Calculated properties

SnP3 (R-3m, rhombohedral) was studied in r2SCAN meta-GGA, where its Sn 5s electron count per atom (filled states) equals 1.6, its occupied Sn 5s band centre relative to E_F equals -7.16 eV, its Sn 5p electron count per atom (filled states) equals 2.1, its occupied Sn 5p band centre relative to E_F equals -4.63 eV, its P 3p electron count per atom (filled states) equals 3.4 and its occupied P 3p band centre relative to E_F equals -4.53 eV.